First-principles data

GGA-PBEsol gives the Σ27 (115)[1-10] symmetric tilt GB in fcc Cu containing Mo (segregant areal density 1.0 nm^-2) (remark: the same calculation in r2SCAN missed its lab check; may depend on the cell's size) a solute segregation energy from its most stable site in bulk Cu to the most favourable segregation site (negative for exothermic segregation) of -0.45 eV.